DFT results

Formula & Symmetry & Theory & Result \\
\hline
Li4NbSe2Cl3 & R-3m, no. 166 & HSE06 & calculated smallest valence-to-conduction band separation at the same k-point 1.59 eV \\
strontium indium phosphide SrIn2P2 & P63/mmc, no. 194 & HSEsol & calculated smallest valence-to-conduction band separation at the same k-point 1.05 eV; density 4.94 g/cm3; E_compound − E_competing phases -66 meV/atom \\